With DFT (r2SCAN), we obtain for the (120) surface plane of ordered Sc₀.₅In₀.₅N in #33 a surface formation energy of 1.55 J m⁻².

Calculations on the (120) surface plane of neodymium orthoferrite perovskite with r2SCAN+U+rVV10 yield a surface formation energy of 1.71 J m⁻².

With DFT (r2SCAN), we obtain for the (110) surface plane of NbV₂ in #227 a surface formation energy of 2.74 J m⁻².

Calculations on the (111) surface plane of ZrOsBe₄ in #216 with DFT (r2SCAN) yield a surface formation energy of 2.35 J m⁻².

Calculations on the (10-10) surface plane of WC-type hafnium monosulfide with r2SCAN+rVV10 yield a surface formation energy of 2.00 J m⁻².

Calculations on the (12-32) surface of Ba4HfO6 in R-3c with DFT (r2SCAN) yield a surface formation energy of 0.76 J m⁻².

With DFT (r2SCAN), we obtain for the (20-21) surface of GaTi3N2 in P63/mmc a surface formation energy of 1.82 J m⁻².

Calculations on the (10-12) surface plane of Lu₅Pb₃ in #193 with DFT (r2SCAN) yield a surface formation energy of 1.07 J m⁻².

With DFT (r2SCAN), we obtain for the (312) surface plane of V₆CoPd in #200 a surface formation energy of 2.65 J m⁻².

With r2SCAN+rVV10, we obtain for the (110) surface plane of OsIn₃₂As₇P₂₄ in #3 a surface formation energy of 0.79 J m⁻².

With DFT (r2SCAN), we obtain for the (110) surface plane of TaOs₃ in #221 a surface formation energy of 3.12 J m⁻².

With DFT (r2SCAN), we obtain for the (1-10) surface plane of MoSb₂O₆ in #2 a surface formation energy of 0.26 J m⁻².

Calculations on the (11-20) surface plane of Hf₂Mn₃Ni in #166 with DFT (r2SCAN) yield a surface formation energy of 2.10 J m⁻².

With r2SCAN+rVV10, we obtain for the (001) surface plane of Ag₂HgSnTe₂S₂ in #5 a surface formation energy of 0.38 J m⁻².

With DFT (r2SCAN), we obtain for the (10-1) surface plane of BiScSe₃ in #11 a surface formation energy of 0.26 J m⁻².

Calculations on the (211) surface plane of MnPd₃Cu₄ in #229 with DFT (r2SCAN) yield a surface formation energy of 1.67 J m⁻².